1. OH-terminated SiO2(101) (α-cristobalite, single silanols, 4.9 OH nm⁻²), etch step (*O)3SiBr + HF(g) → (*O)3SiF + HBr(g) (HF replacing Br), A_cell = 1.63 nm²: r²SCAN+rVV10 (remark: not checked against measurements) binding energy of the reactant to the surface (negative if bound) -0.55 eV, reaction energy from separated reactants to separated products -0.59 eV, ΔE_rxn from isolated reactants to adsorbed products (before desorption) -0.90 eV, energy required to desorb the volatile reaction product 0.31 eV
2. H-covered Si(110), reaction Si3H8(g) + H* → SiH3* + Si2H6(g) (exchange with a surface group; the molecule's Si atom gives one of its own H atoms to the leaving group, and takes the surface's) at a surface Si atom, in-plane supercell area 1.25 nm²: ωB97M-V//r²SCAN+rVV10 (remark: not checked against measurements) binding energy before reaction (negative if bound) -0.42 eV, reaction energy from separated reactants to separated products -0.19 eV, energy of reaction from isolated reactants to adsorbed products, before any product desorbs -0.46 eV, energy cost of desorbing the gaseous product from the surface 0.26 eV